With ωB97M-V//ωB97X-D3(BJ), we obtain for the gas-phase dissociative electron attachment e⁻ + Hf(EtCp)(NMe2)2 → Hf(NMe2)2⁻ + EtCp (remark: not checked against measurements) a thermochemical threshold energy at 0 K of 4.27 eV.

Calculations on tetragonal (P42/nmc) Hf0.5Zr0.5O2 with Y on 6.25% of the cation sites and compensating vacancies on 1.56% of the O sites (clamped to the polar phase's (111) plane at +2% biaxial strain, in its own lowest orientation, one quasi-random Hf15Zr15Y2O63 cell) with r2SCAN+rVV10 (remark: this method missed its lab check; the tetragonal cell is distorted, and is tetragonal only on average) yield an energy relative to the polar Pca21 film of 6.0 meV per formula unit.

With PBEsol ΔSCF on r2SCAN+rVV10 geometries, we obtain for a C atom (in C10H31N5Ta; bonded to 3 H and N; one of 10 alike) of reacted Ta(NMe2)5 (turned into C10H31N5Ta (with H from the slab, on Ga and O)) on a-InGaZnO$_4$ with OH coverage of 6.9 nm⁻² (coverage 0.86 per nm²) (remark: its lab check passed, but had no case like this; one small patch, and a learned potential made the glass; the surface is metastable, as it has a lower form; other products may be lower) a core-level C 1s binding energy (from the vacuum level of the adsorbate-free surface, calibrated to one measured line) of 290.53 eV.

Calculations on one molybdenum atom on free-standing monolayer 1H-WS$_2$ with a vacancy of one tungsten and three of its sulfur neighbours (cut from the upper face) with HSE06+rVV10 on r2SCAN+rVV10 geometries (remark: the same calculation in r2SCAN+rVV10 missed its lab check) yield a binding energy (at its deepest site, against the free atom, positive if bound) of 7.42 eV and an energy relative to an adatom on the pristine sheet (at its deepest site) of -6.62 eV.

With r2SCAN+rVV10, we obtain for COS adsorbed on the clean, buckled-dimer Si(100)-p(2×2) surface (coverage 0.85 per nm², intact) (remark: partly dissociated, with a bond stretched by over 18%) a deformation energy of the surface of 0.35 eV, a deformation energy of the adsorbate of 2.81 eV, an interaction energy of the deformed adsorbate and surface of -5.03 eV, a nonlocal dispersion term of the adsorption energy of -0.17 eV, a zero-point energy change on adsorption of 0.01 eV and a highest harmonic wavenumber of the adsorbate of 1777 cm-1.

With HSE06 on r2SCAN geometries, we obtain for an In atom (bonded to 5 O; 2.76 Å from the defect) at an O vacancy (charge +2; the missing O was bonded to 1 In, 1 Ga and 1 Zn; nearest metals Zn at 2.4 Å, Ga at 2.7 Å, In at 2.8 Å, Zn at 3.2 Å and Zn at 3.3 Å) in amorphous In-Ga-Zn oxide (In:Ga:Zn = 5:1:6) (remark: such values missed their lab check, which had only other elements; a learned potential made the glass) a quadrupole coupling C_Q of ¹¹⁵In of 324 MHz.

Calculations on the reaction [C11H19O2]* + Mo(CO)6 → [C11H19O2]Mo(CO)5* + CO at a full inhibitor layer of 2,2,6,6-tetramethyl-3,5-heptanedione (enol) (bound by Hthd + OH* → C11H19O2* + H2O; 1.4 per nm²), less one molecule per cell, on amorphous SiO2 with 4.1 OH per nm² (1.45 nm² cell, gas at 10 Pa) with transition-state theory on optB88-vdW//r2SCAN+rVV10 (remark: not checked against measurements; from a constrained structure, not a true saddle; one patch of a glass that a learned potential made; the slab has a lower form; with estimated vibrations) yield a log10 of the rate constant of the reaction from the adsorbed state in s⁻¹ (250 °C) of -14.6.

Calculations on a Zn atom (bonded to 4 O at 1.99 to 2.09 Å) in amorphous In-Ga-Zn oxide (In:Ga:Zn = 4:2:3) (defect-free, quenched sample 2) with LAK on r2SCAN geometries (remark: such values missed their lab check; a learned potential made the glass) yield a quadrupole coupling C_Q of ⁶⁷Zn of 21.8 MHz.